Calculated properties

rSCAN gives Ta2Cr3NbC6 (Pmmm) a total magnetic moment per atom of 0.40 μB/atom. PBEsol gives a nanosheet of CdMnBr$_4$ a total magnetic moment per atom of 0.83 μB/atom.